Compound	Theory	Remark	Migration barrier of the Ir vacancy [eV]	Migration barrier of the Ir self-interstitial [eV]
Ir lattice self-diffusion	RPBE+D4	the same calculation in r2SCAN missed its lab check	2.86	0.13